With r²SCAN, we obtain for a Zn atom (bonded to 4 O; 3.60 Å from the defect) at interstitial H (charge +1; as a hydroxyl; nearest metals In at 2.4 Å, Zn at 2.5 Å, In at 2.6 Å, In at 2.7 Å and In at 3.0 Å) in amorphous In-Ga-Zn-O (In:Ga:Zn = 5:1:6) (remark: such values missed their lab check; a learned potential made the glass) a quadrupole coupling C_Q of ⁶⁷Zn of -22.5 MHz and a field-gradient asymmetry η of 0.55.
With r2SCAN with semicore states, we obtain for a Zn atom (bonded to 3 O at 1.89 to 1.91 Å) in a-InZnO (In:Zn = 1:2) (pristine structure from quench run 4) (remark: such values missed their lab check; a learned potential made the glass) a quadrupole coupling C_Q of ⁶⁷Zn of 53.4 MHz.
Calculations on a Zn atom (bonded to 4 O at 1.93 to 2.02 Å) in amorphous In-Zn oxide (In:Zn = 1:3) (defect-free, quenched sample 7) with LAK on r2SCAN geometries (remark: such values missed their lab check; a learned potential made the glass) yield a quadrupole coupling C_Q of ⁶⁷Zn of 18.0 MHz.
With r²SCAN, we obtain for a Zn atom (bonded to 4 O; 3.93 Å from the defect) at an O vacancy holding one H (charge +1; as H on metal; the missing O was bonded to 1 Ga and 2 Zn; nearest metals Ga at 1.7 Å, Zn at 1.9 Å, Zn at 3.3 Å, Zn at 3.3 Å and Ga at 3.3 Å) in a-GaZnO (Ga:Zn = 1:2) (remark: such values missed their lab check; a learned potential made the glass) a quadrupole coupling C_Q of ⁶⁷Zn of 19.7 MHz and a field-gradient asymmetry η of 0.13.
With r²SCAN, we obtain for a Zn atom (bonded to 4 O; 3.11 Å from the defect) at an O vacancy holding one H (charge +1; as H on metal; the missing O was bonded to 4 Zn; nearest metals Zn at 1.9 Å, Zn at 2.0 Å, Zn at 2.1 Å, Zn at 3.1 Å and Zn at 3.1 Å) in a-InZnO (In:Zn = 1:5) (remark: such values missed their lab check; a learned potential made the glass) a quadrupole coupling C_Q of ⁶⁷Zn of -8.3 MHz and a field-gradient asymmetry η of 0.85.
With HSE06 on r2SCAN geometries, we obtain for a Zn atom (bonded to 3 O; to 4 O without the defect; 1.98 Å from the defect) at an O vacancy holding one H (charge -1; as H on metal; the missing O was bonded to 1 In and 3 Zn; nearest metals In at 1.6 Å, Zn at 2.0 Å, Zn at 2.0 Å, Zn at 2.2 Å and Zn at 3.1 Å) in amorphous In-Ga-Zn oxide (In:Ga:Zn = 2:1:3) (remark: such values missed their lab check; a learned potential made the glass; it may ionize in a larger cell; metals trap two of the electrons, and in HSE06 such forms are almost never as stable as charge +1) a quadrupole coupling C_Q of ⁶⁷Zn of -11.8 MHz.
With LAK on r2SCAN geometries, we obtain for a Zn atom (bonded to 4 O at 1.95 to 2.01 Å) in amorphous In-Ga-Zn-O (In:Ga:Zn = 1:3:6) (pristine structure from quench run 6) (remark: such values missed their lab check; a learned potential made the glass) a quadrupole coupling C_Q of ⁶⁷Zn of -10.3 MHz.
Calculations on a Zn atom (bonded to 4 O at 1.94 to 2.03 Å) in amorphous In-Ga-Zn-O (In:Ga:Zn = 1:4:1) (pristine structure from quench run 6) with LAK on r2SCAN geometries (remark: such values missed their lab check; a learned potential made the glass) yield a quadrupole coupling C_Q of ⁶⁷Zn of -18.8 MHz.
With LAK on r2SCAN geometries, we obtain for a Zn atom (bonded to 4 O; 3.33 Å from the defect) at an O vacancy holding one H (charge +1; as H on metal; the missing O was bonded to 3 Ga; nearest metals Ga at 1.8 Å, Ga at 1.9 Å, Ga at 2.9 Å, Ga at 3.5 Å and Zn at 3.5 Å) in a-GaZnO (Ga:Zn = 2:1) (remark: such values missed their lab check; a learned potential made the glass) a quadrupole coupling C_Q of ⁶⁷Zn of 23.6 MHz.
With LAK on r2SCAN geometries, we obtain for a Zn atom (bonded to 4 O; 3.85 Å from the defect) at an O vacancy holding one H (charge -1; as H on metal; the missing O was bonded to 2 Ga and 1 Zn; nearest metals Ga at 1.4 Å, Ga at 2.0 Å, Zn at 2.0 Å, Ga at 3.3 Å and Ga at 3.5 Å) in a-GaZnO (Ga:Zn = 1:1) (remark: such values missed their lab check; a learned potential made the glass; metals trap two of the electrons; includes a lasting rearrangement of the glass) a quadrupole coupling C_Q of ⁶⁷Zn of -29.0 MHz.
With LAK on r2SCAN geometries, we obtain for a Zn atom (bonded to 5 O at 1.94 to 2.41 Å) in a-GaZnO (Ga:Zn = 1:5) (pristine structure from quench run 7) (remark: such values missed their lab check; a learned potential made the glass) a quadrupole coupling C_Q of ⁶⁷Zn of 29.3 MHz.
With LAK on r2SCAN geometries, we obtain for a Zn atom (bonded to 4 O; 3.16 Å from the defect) at an O vacancy holding two H (charge +2; as one H on metal and a hydroxyl; the missing O was bonded to 2 Ga and 1 Zn; nearest metals Ga at 1.7 Å, Zn at 2.1 Å, Ga at 2.9 Å, Ga at 3.1 Å and Zn at 3.3 Å) in amorphous In-Ga-Zn-O (In:Ga:Zn = 1:2:1) (remark: such values missed their lab check; a learned potential made the glass; includes a lasting rearrangement of the glass) a quadrupole coupling C_Q of ⁶⁷Zn of -28.6 MHz.
Calculations on a Zn atom (bonded to 4 O; 3.85 Å from the defect) at interstitial H (charge -1; as H on metal; nearest metals Zn at 1.6 Å, In at 1.9 Å, Ga at 2.5 Å, Ga at 3.0 Å and Ga at 3.4 Å) in amorphous In-Ga-Zn-O (In:Ga:Zn = 1:1:2) with r²SCAN (remark: such values missed their lab check; a learned potential made the glass; usually not the lowest form at this charge; includes a lasting rearrangement of the glass) yield a quadrupole coupling C_Q of ⁶⁷Zn of 21.3 MHz and a field-gradient asymmetry η of 0.84.